{"compound": "3C-silicon carbide", "space_group": "F-43m", "system": "W_Si, 3C polytype, charge +1, spin 1/2, about D2d symmetry, nucleus: Si with 4 C at 1.88 to 1.89 Å, 4.36 Å from the atom with the most spin, mean of 4 alike", "method": "DD-PBE0 on HSE06 geometries", "Voronoi spin population of the atom [electrons]": 0.001}
{"compound": "c-silicon", "system": "S_Si–Pt_Si center, charge 0, spin 1, about C3v symmetry, nucleus: Si with 4 Si at 2.36 Å, 7.7 Å from the atom with the most spin, mean of 6 alike", "method": "r²SCAN on HSE06 geometries", "remark": "the ground state is unsure; sensitive to the k-mesh", "Voronoi spin population of the atom [electrons]": 0.014}
{"compound": "beta-Si3N4", "space_group": "P63/m", "system": "Hg on Si's site, charge 0, spin 1, about Cs symmetry, nucleus: Hg with 4 N at 2.04 to 2.16 Å, part of the defect, 2.16 Å from the atom with the most spin", "method": "HSE06 hybrid DFT", "Voronoi spin population of the atom [electrons]": 0.119, "s-projected spin magnetization within the atom's PAW sphere [electrons]": -0.015, "PAW-sphere p spin population of the atom [electrons]": 0.015, "d-orbital spin population in the atom's PAW sphere [electrons]": 0.115}
{"compound": "monoclinic hafnia", "space_group": "P21/c", "system": "Nb_Hf–N_O center, charge +1, spin 1/2, on the O site with 3 Hf at a mean 2.08 Å, about C1 symmetry, nucleus: Nb with 6 O at 1.92 to 2.20 Å and 1 N at 2.01 Å, part of the defect, 2.01 Å from the atom with the most spin", "method": "HSE06 hybrid DFT", "remark": "this charge is never the stable one", "Voronoi spin population of the atom [electrons]": -0.022, "s-projected spin magnetization within the atom's PAW sphere [electrons]": -0.002, "PAW-sphere p spin population of the atom [electrons]": -0.001, "d-orbital spin population in the atom's PAW sphere [electrons]": -0.027}